cubic trimolybdenum silicide (No. 223), Mo self-interstitial by DFT-r2SCAN (remark: this method missed its lab check on diffusion in compounds; its lowest form is Mo on Si's site plus Si interstitial) → migration energy 0.78 eV, activation enthalpy of diffusion, ΔH_f + ΔH_m, at stoichiometry and 300 °C 8.47 eV, E_m relative to the lowest metastable minimum on the path 0.59 eV
surface V_Si on RuSi(110) (CsCl prototype, Ru/Si termination), ideal truncation of the bulk crystal by DFT-r2SCAN (remark: this method missed its lab check on pure metals' adatoms) → migration barrier along [001] 0.66 eV, activation energy for diffusion along [001] (formation + migration), stoichiometric crystal at 300 °C 3.12 eV, migration barrier across [001] 1.75 eV, total activation energy of diffusion (E_form + E_mig), direction perpendicular to [001], stoichiometric crystal at 300 °C 4.22 eV
cubic titanium(IV) carbide (No. 225), Co diffusion via vacancies, substitutional on the C site, paired with V_C by optB86b-vdW on r2SCAN geometries (remark: not checked against measurements; a lower path may be missing; activation energies built on it missed their lab check) → 3D migration barrier 2.37 eV, maximum saddle-point energy of the dopant-moving jumps, with the lowest dopant–vacancy pair as zero 0.55 eV
tetragonal titanium trialuminide (No. 139), Al–Ti vacancy pair, D0₂₂ phase by DFT-r2SCAN (remark: this method missed its lab check on diffusion in compounds; uses lower magnetic states in which it wasn't relaxed) → in-plane migration energy E_m (⊥ c) 1.43 eV, E_a for diffusion in the a–b plane, formation energy included, stoichiometric material at 300 °C 4.88 eV